Relaxed structures from a DFT study of these cases:
- an O vacancy with added H near the interface of amorphous La2O3 on amorphous SiO2
- an O vacancy near the interface of amorphous La2O3 on amorphous SiO2

They can include metastable forms and reference structures, such as a clean host or a free molecule. Learned potentials proposed many of the starting structures, and made any amorphous part.

A periodic cell (HLa36O123Si35, charge +2, net moment 1 μB), relaxed in r2SCAN:
195
Lattice="11 0 0 0 11 0 0 0 26.0342" pbc="T T T"
La 4.883 10.501 0.065
O 4.695 5.839 0.297
O 0.908 8.19 0.347
O 5.816 8.184 0.293
La 1.316 0.899 0.363
O 7.398 10.882 0.609
O 2.707 3.438 0.677
O 9.957 0.485 0.82
La 8.685 3.034 0.761
La 10.224 6.49 0.846
O 0.116 3.344 0.877
O 2.966 10.488 1.082
La 2.714 7.007 1.401
O 5.871 3.244 1.523
O 8.615 4.992 2.166
O 0.799 6.094 2.549
O 9.518 8.289 2.519
La 7.25 9.041 2.459
O 5.324 10.627 2.457
La 6.17 5.361 2.713
O 1.33 1.19 2.875
O 8.478 2.078 2.871
La 2.308 3.802 3.072
La 10.071 0.213 3.255
O 3.85 5.603 3.271
O 2.581 8.288 3.313
La 6.275 1.632 3.356
La 3.019 10.546 3.44
O 6.277 7.527 3.921
La 0.174 7.661 4.125
La 9.307 4.104 4.276
O 8.103 10.222 4.393
O 6.719 4.019 4.471
O 3.463 2.513 4.64
O 0.62 10.095 4.81
O 0.8 3.992 4.875
O 10.116 1.811 4.98
La 4.007 7.399 5.103
O 9.397 6.18 5.502
La 1.286 1.723 5.585
O 6.206 1.39 5.651
O 3.469 9.867 5.798
La 7.694 8.304 5.963
O 1.616 7.434 6.09
La 5.177 3.485 6.222
La 8.398 0.986 6.331
La 1.529 5.171 6.751
O 3.827 5.526 6.773
O 5.573 8.051 6.848
La 1.429 9.606 6.952
O 8.73 3.057 7.537
O 7.523 10.245 7.53
La 5.073 10.417 7.548
O 1.684 2.82 7.574
O 10.635 0.265 7.707
La 8.787 5.568 7.886
O 8.821 7.849 8.011
O 6.414 4.85 8.103
O 5.162 1.958 8.25
O 0.027 5.117 8.51
O 2.823 10.745 8.518
La 4.992 6.656 8.758
La 10.6 2.58 8.953
La 9.313 9.825 9.143
La 3.117 2.053 9.33
La 7.044 2.901 9.326
O 5.008 9.068 9.671
O 8.893 1.322 10.013
O 8.67 4.529 10.178
O 3.059 6.466 10.305
La 0.915 5.764 10.545
O 0.266 8.633 10.462
O 1.205 3.363 10.58
La 2.525 9.581 10.703
O 6.142 6.604 10.988
O 2.64 0.817 11.185
O 4.12 3.469 11.339
O 8.454 9.79 11.383
O 6.427 2.082 11.625
La 6.261 8.784 11.584
La 8.552 1.104 12.241
La 8.034 5.352 12.156
Si 5.328 3.025 12.334
O 3.925 8.503 12.35
La 4.218 6.021 12.465
La 1.988 2.501 12.563
O 10.571 6.201 12.628
La 10.22 8.739 12.651
O 5.957 4.399 12.905
O 10.973 1.455 12.987
O 1.863 5.049 13.007
O 1.413 9.666 13.006
O 8.801 3.34 13.254
O 8.206 7.574 13.317
H 4.029 8.679 13.294
O 4.543 2.24 13.575
Si 0.54 5.587 13.789
O 5.734 7.477 13.847
O 9.57 10.63 14.047
O 3.446 0.021 14.17
Si 10.642 0.766 14.433
Si 2.065 10.157 14.378
O 6.121 0.353 14.63
O 10.783 4.426 14.637
Si 7.153 7.665 14.561
Si 4.613 1.042 14.686
Si 9.46 3.449 14.717
O 0.95 6.805 14.825
O 1.008 0.168 15.132
O 2.546 8.853 15.231
O 9.961 2.002 15.288
O 3.511 6.293 15.303
O 7.326 9.113 15.296
Si 2.248 7.324 15.647
O 8.315 4.063 15.702
O 7.532 6.562 15.697
Si 6.758 10.479 15.891
O 5.682 4.764 16.093
Si 7.274 5.119 16.36
Si 4.254 5.399 16.502
O 7.874 0.319 16.701
O 3.15 4.273 16.894
O 5.492 10.219 16.869
O 2.1 7.327 17.261
O 0.973 2.906 17.685
O 4.486 6.414 17.747
Si 8.322 1.109 18.041
O 7.576 5.121 17.962
O 9.926 1.314 18.105
Si 2.398 3.53 18.125
O 7.579 2.544 18.167
Si 3.341 7.423 18.323
Si 5.199 9.868 18.421
O 3.916 8.908 18.456
O 3.402 2.354 18.587
Si 10.772 2.552 18.724
O 9.756 3.812 18.899
Si 8.133 3.903 18.875
O 6.527 9.152 19.053
O 4.846 0.226 19.227
O 1.998 4.543 19.334
O 7.898 0.321 19.376
Si 3.764 1.296 19.749
O 2.874 6.951 19.772
Si 7.598 9.894 20.03
O 2.438 0.507 20.239
O 0.405 2.179 20.177
O 9.025 9.164 20.297
O 7.601 4.03 20.4
Si 2.534 5.545 20.48
Si 1.103 0.99 21.035
O 4.389 2.17 20.973
O 3.886 4.848 21.033
O 0.023 10.805 21.139
O 0.367 8.218 21.221
Si 10.267 9.398 21.337
O 6.787 10.128 21.409
O 1.518 5.928 21.697
Si 4.388 3.544 21.819
Si 7.434 3.82 21.983
Si 1.366 7.465 22.253
O 2.906 8.042 22.29
O 5.857 3.841 22.397
O 1.627 1.52 22.478
O 8.007 2.379 22.497
O 8.109 5.035 22.8
O 9.598 9.394 22.804
Si 6.308 10.066 22.915
O 3.453 3.37 23.143
O 4.772 9.637 23.194
Si 3.874 8.321 23.533
O 6.384 0.53 23.61
Si 2.421 2.211 23.702
O 7.194 8.996 23.739
O 0.841 7.74 23.762
Si 7.555 1.651 23.88
O 4.859 7.118 23.972
Si 8.773 8.705 23.978
O 9.009 7.124 24.116
Si 8.304 5.662 24.273
O 8.805 0.866 24.57
O 1.284 2.997 24.594
O 3.329 1.369 24.749
O 0.936 10.318 24.74
O 6.979 2.701 24.941
O 3.025 8.659 24.891
O 6.873 5.925 25.045
Si 1.32 8.804 24.953
O 9.218 4.844 25.276
Si 5.585 6.861 25.427
O 9.163 9.332 25.42
La 4.854 3.564 25.573
O 1.311 5.524 25.843
Si 8.825 10.866 25.891
Si 1.302 3.943 25.974

A periodic cell (HLa36O123Si35, charge +3), relaxed in r2SCAN:
195
Lattice="11 0 0 0 11 0 0 0 26.0342" pbc="T T T"
Si 1.415 3.861 0.052
O 4.585 5.823 0.085
O 5.761 8.134 0.278
O 0.913 8.182 0.29
La 1.369 0.798 0.441
O 7.428 10.868 0.554
La 8.74 2.986 0.74
O 9.98 0.491 0.796
O 2.776 3.288 0.806
La 10.43 6.336 0.807
O 0.145 3.371 0.937
O 3.052 10.322 1.085
La 2.846 7.224 1.352
O 6.062 3.357 1.524
O 8.815 5.024 2.149
O 5.411 10.665 2.412
La 7.28 9.088 2.465
O 0.975 6.177 2.562
La 6.459 5.448 2.673
O 9.577 8.543 2.719
O 1.299 0.823 2.902
O 8.565 2.057 2.866
O 4.125 5.898 2.938
La 2.722 4.048 3.183
La 10.063 0.053 3.259
La 6.308 1.695 3.345
O 2.643 8.385 3.436
La 3.231 10.626 3.424
O 6.389 7.601 4.029
O 3.795 2.277 4.201
La 9.636 3.963 4.164
La 0.225 7.647 4.204
O 6.855 4.134 4.44
O 7.913 10.318 4.435
O 1.012 3.819 4.719
O 10.217 1.737 5.009
La 4.007 7.266 4.978
O 0.327 9.919 5.073
La 1.452 1.644 5.438
O 3.57 5.093 5.636
O 6.302 1.529 5.675
O 10.02 5.819 5.651
La 5.295 3.568 6.112
La 7.379 8.534 6.056
O 3.124 10.625 6.104
O 1.778 7.495 6.235
La 8.427 0.987 6.279
La 1.425 5.17 6.7
O 5.254 8.163 6.924
La 1.322 9.635 7.051
O 1.582 2.773 7.495
O 8.721 3.065 7.54
O 7.343 10.373 7.661
O 10.549 0.254 7.815
La 8.829 5.598 7.759
O 8.792 7.914 7.838
La 4.879 10.639 7.774
O 6.294 4.982 7.994
O 5.077 2.08 8.238
O 10.933 5.075 8.614
La 10.599 2.524 8.875
O 2.9 5.213 8.861
La 4.828 6.65 8.895
La 9.239 9.837 9.091
O 2.841 0.151 9.211
La 3.113 2.664 9.211
La 7.04 2.964 9.208
O 4.875 9.069 9.753
O 8.869 1.343 10.001
O 8.457 4.605 10.135
La 1.194 5.802 10.388
O 0.325 8.709 10.479
O 1.19 3.246 10.732
La 2.647 9.518 10.811
O 6.041 6.568 11.073
O 3.083 7.166 11.057
O 8.447 9.771 11.35
O 6.401 2.219 11.531
O 3.987 3.549 11.467
La 6.294 8.826 11.549
La 8.523 1.138 12.143
La 7.992 5.349 12.106
Si 5.285 3.062 12.319
O 4.825 10.495 12.545
O 10.556 6.255 12.62
La 10.25 8.755 12.572
La 4.245 6.082 12.716
La 1.867 2.793 12.763
O 5.897 4.359 13.045
O 1.564 9.747 13.035
O 0.091 1.423 13.062
O 1.863 5.117 13.063
O 8.793 3.314 13.201
O 8.136 7.62 13.287
O 4.519 2.064 13.443
Si 4.584 0.472 13.743
Si 0.494 5.644 13.783
O 5.626 7.683 13.795
O 9.464 10.673 13.94
Si 10.559 0.734 14.45
O 10.817 4.356 14.534
Si 7.073 7.747 14.503
Si 1.986 10.147 14.531
O 3.26 0.192 14.595
Si 9.436 3.455 14.666
O 6.021 0.551 14.813
O 0.898 6.781 14.9
H 6.107 1.473 15.116
O 7.245 9.223 15.21
O 9.875 2 15.273
O 2.489 8.817 15.309
O 0.778 10.982 15.252
O 3.487 6.276 15.357
O 8.31 4.177 15.601
O 7.373 6.649 15.666
Si 2.204 7.289 15.725
Si 6.723 10.459 16.031
O 5.67 4.746 16.107
Si 7.254 5.179 16.331
Si 4.24 5.366 16.551
O 7.825 0.37 16.732
O 3.149 4.224 16.909
O 5.436 10.184 16.92
O 2.081 7.266 17.333
O 0.991 2.84 17.707
O 4.484 6.376 17.787
O 7.623 5.168 17.914
Si 8.306 1.151 18.095
O 9.909 1.312 18.143
O 7.585 2.597 18.147
Si 2.403 3.488 18.159
Si 3.332 7.37 18.385
O 3.902 8.858 18.512
Si 5.17 9.826 18.491
O 3.434 2.343 18.631
Si 10.78 2.543 18.757
O 9.781 3.826 18.871
Si 8.161 3.955 18.86
O 6.544 9.139 19.039
O 4.828 0.188 19.276
O 1.972 4.521 19.335
O 7.831 0.349 19.391
Si 3.759 1.274 19.802
O 2.893 6.888 19.828
Si 7.61 9.89 20.026
O 0.392 2.186 20.218
O 9.06 9.201 20.227
O 2.414 0.507 20.257
O 7.63 4.08 20.379
Si 2.502 5.487 20.52
O 4.405 2.115 21.027
Si 1.099 0.997 21.085
O 3.823 4.758 21.081
O 0.375 8.223 21.174
O 0.017 10.816 21.178
Si 10.272 9.397 21.317
O 6.808 10.066 21.404
O 1.475 5.91 21.706
Si 4.399 3.491 21.873
Si 7.456 3.841 21.967
Si 1.358 7.465 22.22
O 2.899 8.042 22.242
O 5.88 3.854 22.364
O 1.654 1.522 22.513
O 8.03 2.394 22.459
O 8.124 5.048 22.793
O 9.557 9.351 22.755
Si 6.318 10.068 22.909
O 4.766 9.67 23.149
O 3.521 3.292 23.227
Si 3.889 8.329 23.468
O 6.408 0.548 23.558
O 0.823 7.746 23.72
Si 7.582 1.661 23.848
Si 2.471 2.135 23.772
O 7.189 9.022 23.78
O 4.938 7.166 23.854
Si 8.773 8.695 23.977
O 9.005 7.119 24.122
Si 8.315 5.653 24.279
O 8.834 0.873 24.532
O 1.366 2.913 24.701
O 0.978 10.327 24.711
O 3.381 1.255 24.784
O 3.034 8.623 24.83
O 7.006 2.7 24.916
Si 1.328 8.803 24.901
O 6.881 5.907 25.05
O 9.246 4.822 25.257
Si 5.566 6.843 25.341
O 9.219 9.34 25.389
La 4.898 3.566 25.627
O 1.478 5.441 25.898
Si 8.864 10.868 25.852
La 4.936 10.481 26.026

A periodic cell (HLa36O123Si35, charge +1), relaxed in r2SCAN:
195
Lattice="11 0 0 0 11 0 0 0 26.0342" pbc="T T T"
O 4.573 5.82 0.038
La 4.941 10.49 0.025
Si 1.388 3.892 0.086
O 5.744 8.139 0.272
O 0.913 8.198 0.299
La 1.359 0.841 0.467
O 7.431 10.836 0.554
O 9.983 0.46 0.831
La 8.731 2.994 0.791
O 0.135 3.295 0.927
O 2.757 3.35 0.85
La 10.343 6.435 0.912
O 3.049 10.386 1.076
La 2.812 7.14 1.364
O 6.046 3.327 1.559
O 8.795 4.975 2.206
O 5.407 10.647 2.434
La 7.259 9.056 2.492
O 0.924 6.132 2.606
O 9.54 8.347 2.631
La 6.442 5.411 2.758
O 1.273 0.813 2.912
O 8.545 2.027 2.898
O 4.101 5.854 2.933
La 10.06 0.031 3.286
La 2.714 3.999 3.278
La 6.289 1.671 3.414
O 2.628 8.334 3.415
La 3.196 10.594 3.444
O 6.363 7.562 4.036
La 9.627 3.927 4.242
O 3.761 2.205 4.258
La 0.199 7.58 4.268
O 7.933 10.254 4.43
O 6.788 4.072 4.492
O 0.998 3.759 4.815
O 10.212 1.684 5.019
La 3.972 7.25 5.005
O 0.268 9.86 5.055
La 1.427 1.588 5.546
O 3.564 5.035 5.605
O 6.285 1.489 5.73
O 9.955 5.805 5.654
O 3.128 10.442 5.967
La 7.41 8.454 6.087
La 5.246 3.513 6.225
O 1.761 7.422 6.241
La 8.436 0.942 6.329
La 1.479 5.095 6.814
O 5.259 8.104 6.924
La 1.291 9.584 7.082
O 8.738 3.028 7.545
O 1.609 2.663 7.603
O 7.326 10.293 7.605
La 4.858 10.501 7.698
O 10.483 0.237 7.815
La 8.83 5.558 7.84
O 8.794 7.874 7.872
O 6.286 4.935 8.001
O 5.023 1.973 8.318
O 10.941 4.996 8.655
O 2.91 5.228 8.841
O 2.674 10.814 8.815
La 10.564 2.484 8.969
La 4.816 6.615 8.99
La 7.022 2.92 9.239
La 9.18 9.826 9.162
La 3.075 2.274 9.424
O 4.87 9.07 9.777
O 8.8 1.32 10.075
O 8.435 4.607 10.133
O 0.16 8.831 10.399
La 1.277 5.596 10.468
La 2.459 9.49 10.725
O 1.188 3.18 10.751
O 6.01 6.573 11.126
O 3.046 7.141 11.063
O 8.297 9.761 11.388
O 6.476 2.45 11.518
O 4.016 3.685 11.528
O 3.096 0.845 11.578
La 6.182 8.847 11.65
La 7.951 5.297 12.147
La 8.391 1.102 12.285
Si 5.29 3.124 12.387
La 10.143 8.691 12.578
O 10.568 6.205 12.671
Si 4.197 0.383 12.774
La 1.919 2.601 12.828
La 4.211 6.075 12.768
O 0.01 1.352 13.025
O 1.385 9.46 13.002
O 1.876 5.036 13.09
O 8.824 3.305 13.234
O 5.877 4.404 13.185
O 8.087 7.573 13.309
O 4.672 1.94 13.364
Si 0.526 5.587 13.819
O 5.608 7.735 13.869
O 9.459 10.583 13.982
O 3.145 0.147 14.083
Si 10.559 0.663 14.436
Si 1.968 10.072 14.372
O 6.768 0.6 14.642
H 5.988 1.179 14.628
O 10.835 4.327 14.608
Si 7.069 7.748 14.569
Si 9.469 3.407 14.701
O 0.958 6.729 14.932
O 2.554 8.819 15.24
O 0.819 10.928 15.182
O 9.914 1.94 15.282
O 3.551 6.285 15.351
O 7.348 9.132 15.375
O 8.353 4.113 15.659
O 7.374 6.567 15.652
Si 2.264 7.307 15.701
Si 6.969 10.587 15.926
O 5.695 4.678 16.14
Si 7.275 5.115 16.339
Si 4.292 5.364 16.536
O 5.594 10.505 16.798
O 8.114 0.187 16.903
O 3.163 4.258 16.886
O 2.178 7.319 17.318
O 1.012 2.939 17.767
O 4.565 6.377 17.765
O 7.636 5.141 17.932
O 7.694 2.568 18.143
Si 8.432 1.123 18.175
Si 2.439 3.576 18.164
O 10.029 1.332 18.299
Si 3.469 7.454 18.316
O 4.068 8.935 18.282
Si 5.281 9.99 18.303
O 3.446 2.421 18.657
Si 10.842 2.618 18.848
Si 8.19 3.94 18.874
O 6.629 9.285 18.913
O 9.814 3.873 18.958
O 4.849 0.251 19.221
O 2.07 4.67 19.306
O 7.905 0.458 19.549
Si 3.796 1.324 19.788
O 3.072 7.026 19.803
Si 7.627 9.947 20.014
O 9.079 9.246 20.229
O 2.459 0.549 20.273
O 0.501 2.302 20.303
O 7.628 4.061 20.39
Si 2.632 5.623 20.482
O 4.439 2.166 21.021
Si 1.155 1.048 21.114
O 3.911 4.838 21.075
O 0.407 8.307 21.164
O 0.036 10.893 21.17
Si 10.291 9.47 21.307
O 6.761 9.974 21.374
O 1.578 6.027 21.652
Si 4.435 3.543 21.867
Si 7.488 3.851 21.983
Si 1.4 7.559 22.204
O 2.924 8.172 22.241
O 5.915 3.859 22.396
O 8.094 2.427 22.497
O 1.705 1.512 22.563
O 8.161 5.062 22.802
O 9.585 9.408 22.752
Si 6.344 10.075 22.899
O 3.527 3.354 23.202
O 4.793 9.726 23.218
O 6.472 0.567 23.5
Si 3.903 8.387 23.489
O 0.855 7.793 23.708
Si 2.506 2.195 23.792
O 4.935 7.2 23.836
O 7.22 9.037 23.773
Si 7.62 1.676 23.865
Si 8.805 8.715 23.96
O 9.04 7.138 24.081
Si 8.336 5.683 24.287
O 8.859 0.883 24.566
O 1.397 2.974 24.708
O 0.999 10.355 24.731
O 3.435 1.348 24.816
O 7.01 2.69 24.94
O 3.045 8.645 24.854
Si 1.341 8.829 24.923
O 6.891 5.958 25.023
O 9.23 4.87 25.312
Si 5.559 6.857 25.325
O 9.246 9.341 25.381
La 4.891 3.546 25.672
Si 8.873 10.858 25.872
O 1.399 5.472 25.951

A periodic cell (HLa36O123Si35, charge +1), relaxed in r2SCAN:
195
Lattice="11 0 0 0 11 0 0 0 26.0342" pbc="T T T"
La 4.89 10.498 0.076
O 4.676 5.846 0.278
O 0.923 8.192 0.343
O 5.815 8.184 0.292
La 1.32 0.896 0.361
O 7.397 10.88 0.613
O 2.704 3.426 0.671
O 9.958 0.481 0.823
La 8.685 3.039 0.775
O 0.113 3.331 0.866
La 10.225 6.501 0.857
O 2.97 10.485 1.084
La 2.713 7.007 1.417
O 5.859 3.266 1.524
O 8.623 4.993 2.172
O 9.517 8.277 2.508
La 7.257 9.056 2.486
O 5.327 10.637 2.463
O 0.795 6.105 2.554
La 6.179 5.383 2.719
O 1.33 1.186 2.863
O 8.467 2.079 2.877
La 2.338 3.788 3.075
La 10.077 0.224 3.263
O 3.856 5.608 3.262
O 2.584 8.291 3.32
La 6.249 1.66 3.368
La 3.018 10.55 3.452
O 6.277 7.538 3.93
La 0.171 7.666 4.14
La 9.319 4.105 4.291
O 8.126 10.205 4.41
O 6.726 4.06 4.474
O 3.503 2.473 4.597
O 0.625 10.103 4.809
O 0.835 3.978 4.869
O 10.13 1.817 4.977
La 4.003 7.406 5.127
O 9.462 6.161 5.503
O 6.253 1.438 5.639
La 1.301 1.723 5.595
O 3.472 9.866 5.799
La 7.687 8.316 6.001
O 1.621 7.441 6.093
La 5.201 3.509 6.246
La 8.419 0.987 6.347
La 1.519 5.178 6.758
O 3.821 5.52 6.764
O 5.563 8.053 6.869
La 1.421 9.614 6.973
O 8.757 3.063 7.528
O 7.512 10.242 7.522
O 1.696 2.826 7.562
La 5.061 10.406 7.586
O 10.638 0.277 7.697
La 8.803 5.563 7.911
O 8.836 7.851 8.005
O 6.42 4.854 8.095
O 5.176 1.958 8.235
O 0.038 5.099 8.524
O 2.816 10.743 8.498
La 4.996 6.664 8.807
La 10.614 2.562 8.973
La 9.308 9.832 9.176
La 3.128 2.078 9.338
La 7.054 2.896 9.334
O 5.002 9.077 9.69
O 8.9 1.316 10.014
O 8.677 4.532 10.169
O 3.066 6.437 10.301
O 0.225 8.739 10.434
O 1.234 3.334 10.581
La 0.951 5.664 10.585
La 2.498 9.584 10.724
O 6.146 6.632 10.996
O 2.624 0.807 11.135
O 4.157 3.469 11.283
O 8.418 9.792 11.39
O 6.471 2.114 11.586
La 6.229 8.811 11.654
La 8.029 5.358 12.161
La 8.536 1.111 12.27
Si 5.336 3.006 12.323
O 3.883 8.45 12.358
La 4.23 5.997 12.502
La 2.088 2.418 12.627
O 10.6 6.197 12.625
La 10.212 8.746 12.655
O 5.97 4.397 12.878
O 0.006 1.473 13.007
O 1.869 5.006 13.034
O 1.379 9.654 13.001
O 8.815 3.356 13.252
O 8.222 7.552 13.325
H 3.933 8.699 13.291
O 4.541 2.222 13.504
Si 0.552 5.581 13.803
O 5.755 7.443 13.847
O 9.556 10.652 14.016
O 3.371 0.105 14.052
Si 10.643 0.768 14.436
Si 2.073 10.191 14.352
O 6.016 0.305 14.589
Si 7.167 7.665 14.57
Si 9.459 3.459 14.723
O 10.766 4.455 14.671
O 0.972 6.814 14.816
Si 4.495 1.17 14.887
O 0.963 0.117 15.154
O 2.582 8.87 15.187
O 9.952 2.007 15.285
O 3.522 6.305 15.305
O 7.342 9.126 15.256
Si 2.269 7.355 15.629
O 8.303 4.063 15.703
O 7.547 6.572 15.72
Si 6.694 10.486 15.826
O 5.681 4.79 16.109
Si 7.274 5.125 16.369
Si 4.252 5.418 16.516
O 7.818 0.341 16.645
O 3.131 4.322 16.931
O 5.529 10.085 16.887
O 2.106 7.371 17.244
O 0.976 2.878 17.668
O 4.486 6.448 17.751
Si 8.294 1.099 17.982
O 7.585 5.118 17.971
O 9.904 1.302 18.054
Si 2.386 3.526 18.125
O 7.567 2.538 18.17
Si 3.327 7.439 18.328
Si 5.203 9.843 18.436
O 3.895 8.917 18.531
O 3.405 2.386 18.626
Si 10.763 2.52 18.69
O 9.76 3.788 18.887
Si 8.137 3.887 18.869
O 6.496 9.119 19.144
O 4.867 0.234 19.205
O 7.902 0.29 19.318
O 1.937 4.518 19.345
Si 3.784 1.293 19.741
O 2.832 6.925 19.758
Si 7.601 9.901 20.037
O 0.389 2.131 20.145
O 2.46 0.499 20.238
O 9.024 9.161 20.311
O 7.619 4.021 20.403
Si 2.506 5.52 20.469
Si 1.115 0.975 21.018
O 4.413 2.144 20.988
O 3.867 4.819 21.003
O 0.053 10.775 21.147
O 0.355 8.188 21.226
Si 10.272 9.384 21.343
O 6.847 10.22 21.435
O 1.52 5.908 21.712
Si 4.388 3.532 21.806
Si 7.431 3.816 21.982
Si 1.367 7.448 22.253
O 2.905 8.036 22.277
O 5.853 3.86 22.386
O 1.623 1.531 22.46
O 7.986 2.371 22.505
O 8.113 5.025 22.807
O 9.609 9.39 22.814
Si 6.314 10.089 22.916
O 3.457 3.367 23.137
O 4.777 9.64 23.144
Si 3.878 8.333 23.511
O 6.364 0.536 23.656
Si 2.418 2.212 23.691
O 7.192 9.007 23.735
O 0.852 7.732 23.764
Si 7.544 1.655 23.897
O 4.865 7.134 23.96
Si 8.77 8.707 23.979
O 8.997 7.126 24.111
Si 8.298 5.661 24.277
O 8.799 0.867 24.576
O 1.284 3.001 24.584
O 3.319 1.365 24.74
O 0.931 10.316 24.735
O 3.035 8.682 24.869
Si 1.329 8.806 24.947
O 6.982 2.715 24.954
O 6.863 5.925 25.041
O 9.213 4.852 25.287
Si 5.578 6.867 25.419
O 9.159 9.331 25.422
La 4.849 3.572 25.573
O 1.31 5.519 25.851
Si 8.823 10.865 25.896
Si 1.3 3.938 25.971

A periodic cell (HLa36O123Si35, charge +1), relaxed in r2SCAN:
195
Lattice="11 0 0 0 11 0 0 0 26.0342" pbc="T T T"
O 4.529 5.809 0.016
La 4.926 10.471 0.03
Si 1.365 3.901 0.06
O 5.72 8.116 0.283
O 0.92 8.222 0.318
La 1.357 0.857 0.456
O 7.422 10.847 0.58
O 9.978 0.473 0.806
La 8.73 3.003 0.761
O 2.741 3.359 0.812
O 0.123 3.317 0.925
La 10.337 6.453 0.858
O 3.039 10.403 1.079
La 2.811 7.133 1.356
O 6.038 3.339 1.549
O 8.794 5.006 2.171
O 5.398 10.635 2.439
La 7.261 9.053 2.503
O 0.923 6.156 2.561
O 9.527 8.367 2.581
La 6.459 5.419 2.732
O 1.302 0.895 2.913
O 8.57 2.063 2.872
O 4.117 5.84 2.928
La 2.739 3.961 3.249
La 10.065 0.075 3.267
La 6.308 1.652 3.385
O 2.677 8.338 3.401
La 3.181 10.611 3.451
O 6.381 7.568 4.071
O 3.902 2.24 4.191
La 9.634 3.947 4.19
La 0.199 7.627 4.184
O 7.947 10.275 4.43
O 6.878 4.139 4.501
O 1.003 3.762 4.765
O 0.309 9.899 4.938
O 10.208 1.707 5.021
La 3.998 7.214 4.985
La 1.409 1.603 5.572
O 3.557 5.008 5.598
O 10.011 5.809 5.646
O 6.371 1.531 5.702
O 3.078 10.623 5.994
O 1.774 7.428 6.11
La 7.384 8.538 6.121
La 5.301 3.52 6.152
La 8.483 0.969 6.366
La 1.383 5.183 6.701
O 5.247 8.164 6.96
La 1.287 9.535 7.038
O 1.615 2.781 7.597
O 8.773 3.046 7.576
O 7.364 10.351 7.698
O 10.543 0.221 7.83
La 8.798 5.562 7.802
La 4.801 10.563 7.791
O 8.796 7.898 7.876
O 6.179 4.883 8.088
O 5.012 1.978 8.299
O 10.901 5.131 8.584
O 2.876 5.45 8.801
O 2.652 10.219 8.774
La 10.652 2.587 9.027
La 4.867 6.747 9.042
La 7.06 2.876 9.238
La 3.25 3.163 9.239
La 9.236 9.833 9.184
H 2.492 0.619 9.803
O 5.01 9.103 9.902
O 8.919 1.327 10.099
O 8.478 4.589 10.109
La 1.07 5.953 10.453
O 1.217 3.566 10.646
O 0.286 8.508 10.578
O 2.553 1.092 10.669
La 2.6 9.42 10.891
O 3.105 7.131 11.149
O 6.078 6.592 11.158
O 8.469 9.764 11.443
O 6.582 2.442 11.549
O 4.17 3.769 11.468
La 6.327 8.847 11.724
La 8.001 5.303 12.135
La 8.53 1.136 12.289
Si 5.383 3.132 12.378
La 2.05 2.544 12.508
O 10.632 6.176 12.648
La 10.238 8.687 12.719
La 4.239 6.036 12.832
O 0.091 1.478 13.034
O 1.494 9.625 13.084
O 5.951 4.4 13.203
O 1.903 4.932 13.197
O 4.598 1.989 13.255
O 8.86 3.347 13.263
O 8.138 7.569 13.367
Si 4.856 0.317 13.486
Si 0.554 5.561 13.843
O 5.636 7.719 13.887
O 9.6 10.662 14.012
O 3.396 0.111 14.282
Si 10.676 0.779 14.455
Si 2.098 10.166 14.477
O 6.134 0.359 14.6
Si 7.089 7.731 14.609
O 10.732 4.488 14.747
Si 9.454 3.466 14.754
O 0.976 6.817 14.851
O 0.969 0.111 15.209
O 9.963 2.01 15.298
O 2.552 8.864 15.347
O 3.524 6.309 15.405
O 7.337 9.133 15.396
O 8.263 4.059 15.7
O 7.37 6.55 15.688
Si 2.238 7.336 15.726
Si 6.695 10.531 15.884
O 5.631 4.709 16.192
Si 7.223 5.103 16.375
Si 4.226 5.377 16.605
O 7.814 0.38 16.698
O 5.445 10.247 16.878
O 3.091 4.279 16.957
O 2.079 7.299 17.337
O 0.95 2.876 17.742
O 4.471 6.387 17.845
Si 8.271 1.141 18.044
O 7.591 5.154 17.964
O 9.88 1.323 18.137
O 7.552 2.586 18.186
Si 2.361 3.518 18.187
Si 3.326 7.414 18.391
Si 5.178 9.875 18.42
O 3.905 8.897 18.492
O 3.391 2.366 18.645
Si 10.74 2.541 18.773
O 9.746 3.82 18.934
Si 8.124 3.935 18.892
O 6.514 9.156 19.04
O 4.822 0.215 19.259
O 7.836 0.351 19.376
O 1.952 4.533 19.392
Si 3.757 1.292 19.794
O 2.857 6.936 19.835
Si 7.588 9.905 20.007
O 0.368 2.17 20.229
O 9.035 9.201 20.235
O 2.422 0.518 20.282
O 7.587 4.072 20.412
Si 2.509 5.528 20.535
O 4.398 2.152 21.017
Si 1.094 0.997 21.092
O 3.853 4.816 21.08
O 0.332 8.207 21.197
O 0.028 10.8 21.182
Si 10.247 9.4 21.317
O 6.812 10.097 21.407
O 1.497 5.933 21.746
Si 4.387 3.524 21.868
Si 7.436 3.834 21.995
Si 1.341 7.488 22.244
O 2.869 8.097 22.248
O 5.862 3.85 22.409
O 1.628 1.532 22.528
O 8.023 2.393 22.487
O 8.118 5.037 22.815
O 9.537 9.382 22.76
Si 6.304 10.094 22.903
O 4.749 9.704 23.133
O 3.477 3.337 23.201
Si 3.873 8.37 23.465
O 6.387 0.566 23.573
O 0.815 7.779 23.746
Si 2.446 2.179 23.77
O 4.922 7.202 23.833
O 7.167 9.049 23.786
Si 7.571 1.663 23.873
Si 8.75 8.711 23.97
O 8.976 7.134 24.089
Si 8.296 5.668 24.29
O 8.815 0.861 24.553
O 1.345 2.962 24.695
O 0.973 10.361 24.726
O 3.372 1.323 24.789
O 3.033 8.659 24.837
O 7.003 2.706 24.941
Si 1.327 8.84 24.928
O 6.854 5.926 25.039
O 9.22 4.869 25.296
Si 5.528 6.845 25.323
O 9.207 9.331 25.39
La 4.873 3.542 25.653
O 1.378 5.478 25.909
Si 8.854 10.856 25.874
